At the r2SCAN+rVV10 shifted to the HSE06 gap level, Ga6SnTe10 [C2, no. 5] shows a refractive index (589 nm, 42° from c) of 3.63, a n(589 nm) at 42° from the a axis of 3.78 and a refractive index along the b axis at 589 nm of 3.84. According to r2SCAN, Sr3Ag4Sn4 [Immm, no. 71] has an atomic volume of 27.8 Å3/atom. According to r2SCAN, Rb3CdNp2O9 [P-3m1, no. 164] has an E above hull of 39 meV per atom, a cohesion energy of 4.96 eV atom⁻¹, a ρ_calc of 6.91 g/cc and a formation energy per atom including spin-orbit coupling of -2.489 eV atom⁻¹. According to r2SCAN, Y3CrB7 [Cmcm, no. 63] has a magnetic moment of 0.00 μ_B/atom. At the r2SCAN level, Mn5Pd6Zn [Immm, no. 71] shows a 3d-projected local density of states at the Fermi level per eV per manganese atom of 0.063, a 4d-projected local density of states at the Fermi level per eV per palladium atom of 0.037 and a 3d-projected local density of states at the Fermi level per eV per zinc atom of 0.002. According to r2SCAN, Sr2NiHfS5 [Cmc2_1, no. 36] has a d_NN(Ni–S) of 2.23 Å, a d_NN(Hf–S) of 2.49 Å and a d_NN(Sr–S) of 2.92 Å. According to r2SCAN, Y4AuPSe2 [P2/m, no. 10] has an incompressibility of 78 GPa. According to r2SCAN+rVV10, RbNa3Ga4Se6 [C2/m, no. 12] has an electron DOS mass m_de of 0.24 mₑ, a CB effective density of states at 300 K of 2.9e+18 cm^-3, an energy separation between the two lowest conduction bands of 1.36 eV, an effective mass (holes) of 0.74 mₑ, a hole DOS mass m_dh of 1.5 mₑ and an effective DOS N_v (T = 300 K) of 4.5e+19 cm^-3.